DFT results

activated complex through which Ir(CH₃)₃F₃ and Al(CH₃)₃ exchange ligands in the gas phase to form Ir(CH₃)₄F₂ and Al(CH₃)₂F, reaction path with spin multiplicity 2 by ωB97X-D3(BJ) => r(Ir–F) for the bond being broken 1.99 Å, Mayer bond index of the breaking Ir···F bond 0.43, r(Al–C) for the bond being broken 2.00 Å, Mayer bond index of the breaking Al···C bond 0.93, r(Ir–C) for the bond being formed 3.22 Å, MBO of the forming Ir–C bond 0.11
the reaction Hf(N(CH3)2)3(NH3)* → Hf(N(CH3)2)3* + NH3* on Hf/N-terminated HfN(100) by harmonic transition-state theory on rev-vdW-DF2 (remark: this method missed its lab check on barriers; the barrier may be too low, as DFT didn't follow the whole path) => log10(k1/s⁻¹), forward step, T = 200 °C 3.1, log10(k1/s⁻¹), forward step, T = 300 °C 4.8, log10(k1/s⁻¹), forward step, T = 400 °C 6.0, log₁₀(k_−1/s⁻¹), reverse step, per site with θ = 1 for each reacting adsorbate, T = 300 °C -1.3
an extra Ti atom in amorphous Si3N4, charge +1, Fermi level at mid-gap, mean over cells' lowest sites by PBEsol on r2SCAN geometries (remark: not checked against measurements; a learned potential made the glass; the guest binds to a flaw of the glass in some cells) => E_sol (ref. bulk Ti) -0.09 eV, solution energy referenced to the isolated Ti atom -5.91 eV
perfect crystal of C11b MoSi2, uniaxial tension normal to (112) at 0 K, lateral lattice fixed, no shear, minimal cell (slip suppressed) by r2SCAN => average transverse stress at the maximum normal stress, tensile positive 8.6 GPa
3C-SiC (F-43m) with Zn on 6.25% of the C sites (3.0×10²¹ cm⁻³), periodic array of neutral dopants, at the undoped r2SCAN lattice, no spin-orbit coupling by HSE06 on r2SCAN geometries (remark: not checked against measurements; the valence band edge is ill-defined) => calculated E − E_VBM of the second-lowest minority-spin impurity band in the gap, band average 2.25 eV, calculated minimum of the second-lowest minority-spin dopant-induced band in the gap relative to the valence band maximum 1.94 eV, calculated E_top − E_VBM of the second-lowest minority-spin impurity band in the gap 2.56 eV, electron occupancy of the next-to-lowest minority-spin impurity band in the gap 17 %, Zn character of the second-lowest minority-spin in-gap impurity band 28 %, contribution from atoms neighbouring the Zn impurity to the second-lowest-lying minority-spin defect band in the gap 31 %
amorphous multicomponent oxide with In, Ga and Zn cations in a mole ratio of 3:2:1, O atom (bonded to 3 In and 1 Ga at 2.06 to 2.26 Å), pristine, quenched model 4 by r2SCAN with semicore states (remark: such values missed their lab check; a learned potential made the glass) => ¹⁷O quadrupolar coupling constant C_Q -2.57 MHz
elementary step AlH(CH₃)₂* → AlH(CH₃)* + CH₃* on Al₃Sc(111) (Al/Sc termination) precovered with 5.2 I per nm², lateral cell area: 1.16 nm² by optB88-vdW//rev-vdW-DF2 (remark: the same calculation in rev-vdW-DF2 missed its lab check on clean surfaces' barriers; only an estimate, as no saddle converged) => reverse activation barrier from the separately adsorbed products 0.90 eV, ETS − E(gas-phase reactant) -0.33 eV
indium zinc oxide (amorphous, 1 In per 1 Zn), Zn atom (bonded to 3 O; to 4 O without the defect; 1.65 Å from the defect) at an O vacancy (charge 0; the missing O was bonded to 1 In and 2 Zn; nearest metals Zn at 1.7 Å, In at 1.8 Å, Zn at 2.3 Å, Zn at 3.4 Å and Zn at 3.5 Å) by HSE06 on r2SCAN geometries (remark: such values missed their lab check; a learned potential made the glass; the structure isn't a minimum in HSE06) => ⁶⁷Zn C_Q 21.5 MHz
monoclinic HfO2 (P21/c), Nb on Hf's site next to interstitial N, charge -1, spin 1/2, about C1 symmetry, nucleus: Hf with 7 O at 2.03 to 2.86 Å and 1 N at 2.18 Å, 3.53 Å from the atom with the most spin by HSE06 (remark: hardly checked against measurements for such a metal; this charge is never the stable one; the isotropic part lacks core polarization) => ¹⁷⁷Hf Fermi contact hyperfine interaction 27.6 MHz, ¹⁷⁷Hf anisotropic hyperfine parameter b (A∥ = a + 2b) 0.72 MHz
Ge (Fd3̄m, no. 227), substitutional In on the Ge site at the 90° Shockley partial dislocation, Burgers vector 1/6⟨112⟩, line along ⟨110⟩, glide plane (111), core structure: glide set, with the double-period reconstruction, one defect per 16.1 Å of line by r2SCAN => shortest interatomic distance to In at the core in charge state -1 2.59 Å, Loewdin partial charge of the indium atom at the dislocation core, for overall defect charge -1 0.06 e, distance r from the core center, most stable site, charge state -1 4.2 Å, excess Voronoi volume of its most stable site in the clean dislocation core, for charge state -1 7.2 %
SiO₂-on-GaN heterostructure with (11̄00) substrate orientation, Ga atom (bonded to 3 N at 1.93 to 1.96 Å; 1.9 Å from the defect's centre; 4.4 Å into the GaN from the interface) (the lower in binding energy of 2 such) at an N vacancy (charge +1; 3.4 Å into the GaN from the interface) in a stack by HSE06 ΔSCF (remark: atoms' shifts narrowly missed their lab check; one small model of the interface) => Ga 2p XPS chemical shift relative to the average binding energy inside defect-free GaN 0.56 eV
pristine amorphous InGaZnO₄, reaction TiCl4 → TiCl3* + Cl* (dissociative adsorption), lateral cell size 1.16 nm² by RPBE//r2SCAN+rVV10 (remark: not checked against measurements; one patch of a glass that a learned potential made) => reactant Ead (negative for exothermic adsorption) -0.97 eV, reaction energy ΔEr with respect to the isolated reactants -0.96 eV, ΔE from isolated reactants to the product in its lowest-energy configuration found -1.25 eV